HSE06 predicts that the Zn_{Ga}–Mg_{Ga} pair in monoclinic gallium oxide (charge -1, spin 1/2, on the Ga site with 4 O at a mean 1.84 Å and the Ga site with 6 O at a mean 2.00 Å, about C1 symmetry, nucleus: Ga with 4 O at 1.81 to 1.88 Å, 1.88 Å from the atom with the most spin) (remark: the isotropic part lacks core polarization) has a gallium-69 hyperfine parameter along the principal axis of weakest coupling of -75.6 MHz, an intermediate-magnitude principal value of the ⁶⁹Ga hyperfine tensor of -77.7 MHz and a ⁶⁹Ga principal hyperfine coupling constant (largest in magnitude) of -80.6 MHz.

r²SCAN+rVV10 predicts that a Ga atom (bonded to 3 Cl, and to O of the surface) of intact adsorbed GaCl3 on O(2×2)/Ru(0001) surface with hcp-site O at 1/4 ML coverage (coverage 0.99 × 10¹⁴ cm⁻²) (remark: at best metastable, as a reacted form is lower) has a length of the shortest gallium–chlorine bond of 2.12 Å, a d_max(Ga–Cl) of 2.29 Å, a distance from adsorbate Ga to the bonded surface O atom of 1.90 Å and a height h above the top non-H atom of the adsorbate-free slab of 1.9 Å.

PBEsol gives the band of the antisymmetric Mo-O stretch of O bonded to Mo (one mode per cell) at the reacting site before the step O-H* + O-MoO2Cl* → (O)2MoO2* + HCl (earlier: MoO2Cl2 binds at O-H and loses Cl as HCl) on silicon (100)-(2×1) surface with one OH group and one hydrogen atom per dimer and the groups lined up on one side of the row (simulation cell of 1.2 nm²) (remark: another conformer than in r2SCAN+rVV10) an ω_harm of 951 1/cm.

PBE0-D3(BJ)//ωB97X-D3(BJ) predicts that the gas-phase dissociative ionization e⁻ + MnCp(CO)2(OH2) → MnCp(CO)2⁺ + H2O + 2 e⁻ (remark: not checked against measurements; a ground state's spin is unsure) has a minimum energy thermochemically required for the reaction at 0 K of 7.14 eV.

PBE0-D3(BJ)//ωB97X-D3(BJ) gives the gas-phase Cp protonolysis RuEtCp(CO)2 + CH3CH2OH → Ru(CH3CH2O)(C2H5)(CO)2 + CpH (remark: the same calculation in ωB97M-V missed its lab check on activation energies; the saddle lies below the separated products) an activation enthalpy ΔH‡ at 298 K for the singlet pathway from isolated reactants of 109.7 kJ/mol.

r²SCAN+rVV10 predicts that one N2 molecule in amorphous Y2O3 (at one cell's bottleneck, in a ring of 4 Y and 4 O atoms, centred 1.4 Å from the nearest atom of the undisturbed glass, closest contact N to O 2.30 Å) (remark: not checked against measurements; a learned potential made the glass; bonds of the glass change; one of the path's saddles is unconfirmed, so the barrier may be too low; a lower path may be missing) has a permeation activation energy EP (maximum along the most favorable pathway through the glass, measured from the free gas) of 3.32 eV, an overall diffusion barrier along the optimal minimum-energy path (MEP) through the glass, referenced to the lowest-energy site of 3.05 eV and a ΔZPE (permeation barrier) of 0.06 eV.

DD-r²SCAN gives Fe on La's site in hexagonal La2O3 [P-3m1] (net spin 6 μB at charge +1 and 5 μB at charge 0) (remark: such values missed their lab check) a spectral width of the emission at T = 0 K (e⁻ capture, initial q = +1) of 0.47 eV.

LAK on r²SCAN geometries gives an O atom (bonded to 4 In; 2.35 Å from the defect) at an O vacancy (charge +2; the missing O was bonded to 3 In and 1 Ga; nearest metals In at 2.1 Å, In at 2.2 Å, In at 2.6 Å, Ga at 2.6 Å and In at 3.6 Å) in amorphous In-Ga oxide (In:Ga = 3:1) (remark: such values missed their lab check; a learned potential made the glass) a ¹⁷O quadrupole coupling constant (C_Q) of -1.10 MHz.

optB88-vdW on rev-vdW-DF2 geometries predicts that an ordered monolayer of the amine C4H11N (R-NH2 → RNH2*, R = butyl) on clean rutile SnO2(110) (3.11 molecules/nm², 2 per cell) (remark: not checked against measurements; sensitive to the slab's thickness) has a ΔE_rxn per molecule (vs uncoated surface + gas, negative if favourable) of -2.23 eV.

HISS predicts that F_{O} in cubic scandium oxide [Ia-3, no. 206] (spin state with total moment 1 μB for defect charge 0 and 0 μB for defect charge -1) (remark: this method missed its lab check) has a trap level Et − Ev (0/-1) of 6.18 eV and a trap depth Ec − Et (0/-1) of 0.47 eV.

r²SCAN+rVV10//rev-vdW-DF2 predicts that the reaction Hf(N(CH3)2)3(NH3)(Cp)* → Hf(N(CH3)2)3(NH2)(Cp)* + H* on Hf/N-terminated HfN(100) (remark: the same calculation in rev-vdW-DF2 missed its lab check; a much lower path may exist) has an activation energy from the adsorbed reactant of 1.65 eV.

r²SCAN+rVV10 predicts that a surface Zr atom (bonded to 6 O; 1.8 Å below the adsorbate-free surface's top heavy atom) beside intact adsorbed Ta(NMe2)5 on hydroxylated monoclinic ZrO2(-111), with 4.5 bridging OH per nm² (coverage 0.75 per nm²) (remark: at best metastable, as a reacted form is lower; a bond of the surface opens) has a length of the shortest zirconium–oxygen bond of 2.08 Å and a d_max(Zr–O) of 2.17 Å.

HSE06 on r²SCAN geometries predicts that a Ga atom (bonded to 4 O; 3.63 Å from the defect) at an O vacancy holding one H (charge -1; as H on metal; the missing O was bonded to 2 Ga; nearest metals Ga at 1.4 Å, Ga at 1.7 Å, Ga at 2.6 Å, In at 2.9 Å and In at 3.5 Å) in amorphous In-Ga-O with In:Ga = 1:2 (remark: such values missed their lab check; a learned potential made the glass; metals trap two of the electrons, and in HSE06 such forms are almost never as stable as charge +1) has a C_Q(⁷¹Ga) of 21.0 MHz.

PBEsol ΔSCF on r²SCAN+rVV10 geometries gives an O atom (bonded to Ru, and to As and Ga of the surface) of intact adsorbed RuO4 on clean GaAs(110) surface (coverage 0.74 × 10¹⁴ cm⁻²) (remark: its lab check passed, but had no case like this; partly dissociated, with a bond stretched by over 18%; a bond of the surface opens; less sure, as electrons probably drifted into a level that the hole pulls down) a BE(O 1s) relative to E_vac of the surface prior to adsorption (single-line experimental calibration) of 536.00 eV.

HSEsol gives the Al_{Si}–Al_{Si} pair in 3C-silicon carbide (most stable geometry for each charge state) (remark: not checked against measurements) a relaxation volume at charge -1, Fermi level at the top of the valence band of 7.3 Å^3, a relaxation volume ΔV_rel of the -1 charge state, Fermi energy at the conduction band edge of 7.7 Å^3, a (dE_f/dε_∥)_min over orientations, (001) biaxial strain, tension positive, q = -1, EF = E_VBM of -170 meV/%, a maximum dE_f/dε over defect orientations for biaxial tensile strain in the (001) plane, q = -1, EF at the VBM of -86 meV/%, a rate of change of the formation energy with uniaxial-stress tensile strain along [110], q = -1, Fermi energy at the valence band edge, lowest value over orientations of -95 meV/% and a maximum strain derivative of the defect formation energy over orientations, uniaxial tension along [110], charge state -1, Fermi level at the VBM of 3 meV/%.

transition-state theory with Eckart tunneling on ωB97M-V//ωB97X-D3(BJ) gives the gas-phase reaction of IrF6 with CH3C(O)OH to form Ir(CH3C(O)O)F5 by proton transfer and HF elimination (remark: this method missed its lab check on rates; strong spin-orbit coupling is left out) a log10 of the reaction efficiency k/k_coll at 100 °C in the high-pressure limit of -18.1, a log10 of the reaction efficiency k/k_coll at 200 °C in the high-pressure limit of -15.0, a log10 of the reaction efficiency k/k_coll at 300 °C in the high-pressure limit of -12.9 and a log10 of the reaction efficiency k/k_coll at 400 °C in the high-pressure limit of -11.5.

r2SCAN predicts that W on Hf's site next to interstitial H in HfZrO4 [Pc] (net spin 1 μB at charge -2 and 0 μB at charge -3, in a metastable form at charge -2) has a mass-weighted displacement ΔQ between charge states -2 and -3 of 2.85 amu^½ Å and a maximum ionic displacement between the -2 and -3 charge states of 0.39 Å.

HISS gives the V_{Al}–Ga_{Al} pair in wurtzite aluminum nitride (spin state with total moment 2 μB for defect charge +1 and 3 μB for defect charge 0) (remark: may be a broken-symmetry spin state; the carrier changes its orbital on the way; such barriers missed their lab check, and real ones can be far lower) a classical thermal barrier for hole capture from the 1D configuration-coordinate model, starting charge state 0 of 0.26 eV and a Marcus barrier for valence-band hole capture by the 0 charge state of 0.37 eV.

PBEsol ΔSCF on r²SCAN+rVV10 geometries predicts that a C atom (bonded to 3 H and In; C-In 2.19 Å) of intact adsorbed InMe3 on non-crystalline HfO2 carrying 6.7 fluorine atoms per nm² of surface (coverage 0.84 × 10¹⁴ cm⁻²) (remark: its lab check passed, but had no case like this; one small patch, and a learned potential made the glass; the surface is metastable, as it has a lower form) has a BE(C 1s) relative to E_vac of the surface prior to adsorption (single-line experimental calibration) of 289.22 eV.

HSE06 predicts that an N dangling bond (backed by two Si) with added H near the interface of Si3N4 on the polar faces of Al0.25Ga0.75N (4.6 Å into the amorphous Si3N4 from interface 2, the N face, (000-1), of Al0.25Ga0.75N against Si3N4) (remark: one site in one model; shallow levels aren't counted; a lower structure may be missing) has a stable charge from the valence band maximum to the conduction band minimum of Al0.25Ga0.75N of 0.00 e.

G0W0@ωB97X-D3(BJ)//ωB97X-D3(BJ) predicts that gaseous Sb(OH)(OiPr)2 (name: hydroxodiisopropoxoantimony) (remark: not checked against measurements) has a binding energy of occupied level 14, counted from the highest, with levels of like energy grouped of 15.5 eV, a binding energy of occupied level 15, counted from the highest, with levels of like energy grouped of 16.4 eV, a binding energy of occupied level 16, counted from the highest, with levels of like energy grouped of 16.7 eV, a binding energy of occupied level 17, counted from the highest, with levels of like energy grouped of 18.4 eV, a binding energy of occupied level 18, counted from the highest, with levels of like energy grouped of 19.3 eV and a binding energy of occupied level 19, counted from the highest, with levels of like energy grouped of 19.6 eV.

G₀W₀@r²SCAN + r²SCAN relaxation energies predicts that Pt on Al's site in InAlP2 [P-4m2] (remark: spin-orbit coupling matters here, and is left out; less sure for a partly filled d or f shell; a doubtful quasiparticle; not converged with the cell's size; not checked against measurements) has a trap level Et − Ev (0/-1) of 1.08 eV.

r²SCAN on r²SCAN+rVV10 geometries gives a C atom (in a molecule with no bond to the surface; bonded to 3 H and Si; one of 6 alike) of intact adsorbed SiMe3(NHSiMe3) on amorphous Si3N4 with NH2 and NH surface densities of 4.3 and 4.3 nm⁻², respectively (coverage 0.86 × 10¹⁴ cm⁻²) (remark: one small patch, and a learned potential made the glass; the surface is metastable, as it has a lower form) an atoms-in-molecules (AIM) charge on C in the ground state of -0.67 e, a net Bader charge of the core-ionized carbon atom, core-hole charge included of -1.39 e, a number of electrons gained by the adsorbate on core-hole formation from Bader analysis, which overestimates the charge transfer of 0.06 and a spread of the C 1s initial-state shifts across like atoms (highest minus lowest) of 0.36 eV.

r2SCAN predicts that diffusion of the interstitial H along the Σ5 (210)[001] symmetric tilt grain boundary in fluorite NiSi2 (remark: not checked against measurements) has a ΔEm ([001]) of 1.05 eV, a ΔEm ([1-20]) of 1.21 eV, a lowest-direction migration energy relative to bulk of 0.78 eV and a migration barrier in the easiest direction minus the bulk's, plus the segregation energy of -0.61 eV.

HSE06 predicts that an N atom (bonded to 1 Si at 1.79 Å and 3 Ga at 1.98 to 2.03 Å; bonded to the added Si; 1.5 Å into the GaN from the interface at the Ga face (0001) of GaN) at a Ga dangling bond (backed by three N) with Si in place of the Ga (charge +1; spin moment 1 μB; 1.0 Å into the GaN from the interface at the Ga face (0001) of GaN) in a stack of Al2SiO5 on (0001) GaN (remark: one small model of the interface) has a net charge on N from ground-state IAO population analysis of -0.89 e.

rev-vdW-DF2 predicts that the reaction Zr(CH3)2Cp2* → Zr(CH2)(CH3)Cp2* + H* on Al-terminated D023-ZrAl3(110) (remark: this method missed its lab check; the barrier may be too low, as DFT didn't follow the whole path) has an activation energy from the adsorbed reactant of 0.92 eV and an apparent activation energy relative to the gas-phase reactant of 0.17 eV.

PBEsol predicts that polar orthorhombic (Pca21) Hf0.5Zr0.5O2 with Mg on 3.12% of the cation sites and W on 3.12% of the cation sites (stress-free, one quasi-random Hf15Zr15MgWO64 cell, uniform polarization reversal with the polar and spacer layers swapping roles) (remark: not checked against measurements; another path to the same state is lower) has a polarization switching barrier of 77.3 meV per formula unit.

HSE06 on r²SCAN geometries predicts that an In atom (bonded to 6 O; 3.81 Å from the defect) at interstitial H (charge -1; as H on metal; nearest metals In at 1.8 Å, Zn at 2.4 Å, Zn at 2.5 Å, In at 2.8 Å and Zn at 3.0 Å) in a-In–Ga–Zn–O with cation ratio In:Ga:Zn = 2:1:3 (remark: such values missed their lab check, which had only other elements; a learned potential made the glass; usually not the lowest form at this charge) has a ¹¹⁵In C_Q of -166 MHz.

CCSD(T)//ωB97X-D3(BJ) predicts that Cl⁻ formation from gaseous WF4Cl2 by electron-induced ion-pair dissociation, leaving WF4Cl⁺ (remark: not checked against measurements; some of this molecule's thresholds have a large triples correction) has a minimum energy thermochemically required for the reaction at 0 K of 8.25 eV.

r²SCAN+rVV10 predicts that wz-ZnS with a cation-site Cd concentration of 16.7% (0 GPa, Zn40Cd8S48 quasirandom supercell, single configuration) has a calculated density of 4.323 g/cm3, an effective polar optical phonon frequency in the plane normal to c of 271 1/cm and an effective polar phonon frequency parallel to c of 266 1/cm.

r²SCAN with semicore states gives a Ga atom (bonded to 4 O at 1.81 to 1.94 Å) in a-In–Ga–Zn–O with cation ratio In:Ga:Zn = 1:4:1 (melt-quench model no. 5, without defects) (remark: such values missed their lab check; a learned potential made the glass) a C_Q(⁷¹Ga) of 19.0 MHz.

LAK with a full core hole on r²SCAN geometries predicts that an O atom (neighbours Zn at 1.94 Å (which has 4 O), Zn at 1.97 Å (4 O), Zn at 2.00 Å (4 O), In at 2.19 Å (4 O); 3.15 Å from the defect) at an O vacancy (charge 0; the missing O was bonded to 1 In and 3 Zn; nearest metals Zn at 1.6 Å, In at 1.6 Å, Zn at 2.2 Å, Zn at 2.8 Å and In at 3.3 Å) in amorphous In-Zn-O with In:Zn = 1:2 (remark: such values missed their lab check; a learned potential made the glass; it may ionize in a larger cell) has an O K-edge absorption onset shift relative to the same atom without the defect of 0.41 eV and a shift in the center of gravity of the O K-edge absorption relative to the same atom without the defect of 0.12 eV.